In12SnBi3 (P4/mmm), neutral In vacancy (site 4 of 5), 32-atom cell by r2SCAN (remark: doubtful: it relaxed to a cell whose proportions differ from the given one's by over 8%) → near-Fermi-level density of states (DOS, window half-width ≈ 0.4 eV) 0.425 states/eV per atom